Crystal; Case; Theory; Remark; Nuclear quadrupole coupling constant C_Q of ⁶⁷Zn [MHz]
amorphous InGaZnO4 with a low mass density of 5.24 g cm⁻³; Zn atom (bonded to 3 O at 1.87 to 1.94 Å), defect-free, melt-quenched sample 6; LAK on r2SCAN geometries; "such values missed their lab check; a learned potential made the glass"; 47.9